indium oxide (space group C2/m), (0 0 1)-oriented surface, 19.8 Å thick film by r2SCAN meta-GGA -> mean nearest-neighbour (NN) spacing 2.115 Å, film thickness (nucleus to nucleus) 17.70 Å, shortest interatomic distance d_min 2.064 Å
TaCo (space group Cmcm), (1 1 0)-oriented surface, 12.7 Å thick film by r2SCAN meta-GGA -> mean nearest-neighbour (NN) spacing 2.495 Å, film thickness (nucleus to nucleus) 11.27 Å, shortest interatomic distance d_min 2.375 Å
YAuSi (space group P-62m), (10-10) surface, 6.0 Å film by r2SCAN meta-GGA -> mean nearest-neighbour (NN) spacing 2.700 Å, film thickness (nucleus to nucleus) 4.860 Å, shortest interatomic distance d_min 2.577 Å
NaTaOCl4 (space group C2/m), freestanding sheet, number of layers: 2 by HSE06+D3 -> mean nearest-neighbour (NN) spacing 2.313 Å, thickness between the outermost atoms 10.28 Å
Ir3Cu2 (space group R-3m), (10-11)-oriented surface, 6.9 Å thick film by r2SCAN meta-GGA -> mean nearest-neighbour (NN) spacing 2.517 Å, film thickness (nucleus to nucleus) 5.919 Å, shortest interatomic distance d_min 2.490 Å
MnIr4 (space group I4/m), (1 1 0)-oriented surface, 8.5 Å thick film by r2SCAN meta-GGA (remark: not the ground state) -> mean nearest-neighbour (NN) spacing 2.565 Å, film thickness (nucleus to nucleus) 7.255 Å, shortest interatomic distance d_min 2.548 Å
Zr3PdZn2 (space group P4/mmm), (101) surface, 12.5 Å film by r2SCAN meta-GGA -> mean nearest-neighbour (NN) spacing 2.786 Å, film thickness (nucleus to nucleus) 12.23 Å, shortest interatomic distance d_min 2.715 Å
Y2CuAs2 (space group P63/mmc), (11-20)-oriented surface, 6.1 Å thick film by r2SCAN meta-GGA -> mean nearest-neighbour (NN) spacing 2.642 Å, film thickness (nucleus to nucleus) 4.301 Å, shortest interatomic distance d_min 2.362 Å
MgZrPtPd (space group F-43m), (1 1 0)-oriented surface, 11.4 Å thick film by r2SCAN meta-GGA -> mean nearest-neighbour (NN) spacing 2.736 Å, film thickness (nucleus to nucleus) 9.461 Å, shortest interatomic distance d_min 2.657 Å
potassium lanthanum sulfide (space group R-3m), (11-20)-oriented surface, 12.7 Å thick film by HSE06 hybrid DFT -> mean nearest-neighbour (NN) spacing 2.892 Å, film thickness (nucleus to nucleus) 10.69 Å, shortest interatomic distance d_min 2.739 Å
IrIn3 (space group Pnma), (1 0 0)-oriented surface, 11.2 Å thick film by r2SCAN meta-GGA -> mean nearest-neighbour (NN) spacing 2.718 Å, film thickness (nucleus to nucleus) 10.67 Å, shortest interatomic distance d_min 2.665 Å
NbCu2 (space group I4/mmm), (1 0 0)-oriented surface, 6.8 Å thick film by r2SCAN meta-GGA -> mean nearest-neighbour (NN) spacing 2.506 Å, film thickness (nucleus to nucleus) 5.317 Å, shortest interatomic distance d_min 2.439 Å
TiMnSb (space group Pnma), (0 1 0)-oriented surface, 5.7 Å thick film by r2SCAN meta-GGA (remark: doubtful) -> mean nearest-neighbour (NN) spacing 2.683 Å, film thickness (nucleus to nucleus) 4.724 Å, shortest interatomic distance d_min 2.636 Å
BaSr2O3 (space group Immm), (1 0 0)-oriented surface, 9.2 Å thick film by HSE06 hybrid DFT -> mean nearest-neighbour (NN) spacing 2.471 Å, film thickness (nucleus to nucleus) 7.487 Å, shortest interatomic distance d_min 2.376 Å
YRu2 (space group P63/mmc), (10-10) surface, 9.0 Å film by r2SCAN meta-GGA -> mean nearest-neighbour (NN) spacing 2.643 Å, film thickness (nucleus to nucleus) 7.763 Å, shortest interatomic distance d_min 2.404 Å
frankdicksonite (barium fluoride), (1 1 0)-oriented surface, 8.7 Å thick film by HSE06 hybrid DFT -> mean nearest-neighbour (NN) spacing 2.592 Å, film thickness (nucleus to nucleus) 6.449 Å, shortest interatomic distance d_min 2.562 Å
Pb2Cd2SnSe5 (space group R-3m), (11-20) surface, 6.3 Å film by r2SCAN meta-GGA -> mean nearest-neighbour (NN) spacing 2.697 Å, film thickness (nucleus to nucleus) 4.513 Å, shortest interatomic distance d_min 2.534 Å
Ti6CN3 (space group P21/m), (1 0 0)-oriented surface, 8.0 Å thick film by r2SCAN meta-GGA -> mean nearest-neighbour (NN) spacing 2.022 Å, film thickness (nucleus to nucleus) 7.060 Å, shortest interatomic distance d_min 1.936 Å
Eu5Pd2 (space group C2/c), (1 0 0)-oriented surface, 8.2 Å thick film by DFT (PBEsol) -> mean nearest-neighbour (NN) spacing 2.937 Å, film thickness (nucleus to nucleus) 7.107 Å, shortest interatomic distance d_min 2.919 Å
ZrSn2S2Se4 (space group C2/m), freestanding sheet, number of layers: 2 by HSE06+D3 -> mean nearest-neighbour (NN) spacing 2.630 Å, thickness between the outermost atoms 9.552 Å, mean interlayer distance 6.336 Å
FePd2Zn, (110) film, about 8 Å thick, with In for the outermost Zn by DFT (PBEsol) -> mean nearest-neighbour (NN) spacing 2.573 Å, thickness between the outermost atoms 6.846 Å, shortest interatomic distance between a substituted site and the remainder of the film 2.728 Å
Ca3FeN3 (space group Cmcm), (001) surface, 9.9 Å film by DFT (PBEsol) -> mean nearest-neighbour (NN) spacing 2.009 Å, film thickness (nucleus to nucleus) 7.462 Å, shortest interatomic distance d_min 1.738 Å
VRu3, (111)-oriented film, approx. thickness 9 Å, Ir instead of the outermost Ru by DFT (PBEsol) -> mean nearest-neighbour (NN) spacing 2.522 Å, thickness between the outermost atoms 6.451 Å, shortest interatomic distance between a substituted site and the remainder of the film 2.534 Å
TiMoAl2 (space group Imm2), (1 0 0)-oriented surface, 12.2 Å thick film by r2SCAN meta-GGA -> mean nearest-neighbour (NN) spacing 2.655 Å, film thickness (nucleus to nucleus) 10.62 Å, shortest interatomic distance d_min 2.449 Å
Ba3Al2Sn2 (space group Immm), (1 0 0)-oriented surface, 11.4 Å thick film by r2SCAN meta-GGA -> mean nearest-neighbour (NN) spacing 3.079 Å, film thickness (nucleus to nucleus) 9.674 Å, shortest interatomic distance d_min 2.548 Å
Sr2AsI (space group R-3m), (11-20)-oriented surface, 18.2 Å thick film by HSE06 hybrid DFT -> mean nearest-neighbour (NN) spacing 3.141 Å, film thickness (nucleus to nucleus) 16.11 Å, shortest interatomic distance d_min 2.952 Å
Hf2Se3 (space group P21/m), (010) surface, 3.7 Å film by r2SCAN meta-GGA -> mean nearest-neighbour (NN) spacing 2.557 Å, film thickness (nucleus to nucleus) 3.105 Å, shortest interatomic distance d_min 2.524 Å
Ru2IrO6, (0001)-oriented film, approximately 8 Å thick, {111} in cubic notation, with selenium replacing the outermost oxygen by DFT (PBEsol) -> mean nearest-neighbour (NN) spacing 2.188 Å, thickness between the outermost atoms 8.857 Å, shortest interatomic distance between a substituted site and the remainder of the film 2.445 Å
W2B3 (space group Imm2), (1 0 0)-oriented surface, 9.1 Å thick film by r2SCAN meta-GGA -> mean nearest-neighbour (NN) spacing 1.931 Å, film thickness (nucleus to nucleus) 7.672 Å, shortest interatomic distance d_min 1.668 Å
FrPbBi (space group Imm2), (010) surface, 14.3 Å film by HSE06 hybrid DFT -> mean nearest-neighbour (NN) spacing 3.430 Å, film thickness (nucleus to nucleus) 14.07 Å, shortest interatomic distance d_min 3.018 Å
TlCrOsO6 (space group P312), (11-20)-oriented surface, 7.6 Å thick film by DFT (PBEsol) -> mean nearest-neighbour (NN) spacing 1.895 Å, film thickness (nucleus to nucleus) 7.978 Å, shortest interatomic distance d_min 1.564 Å
MgRh3In2 (space group P-3m1), (11-20) surface, 8.9 Å film by r2SCAN meta-GGA -> mean nearest-neighbour (NN) spacing 2.692 Å, film thickness (nucleus to nucleus) 6.971 Å, shortest interatomic distance d_min 2.660 Å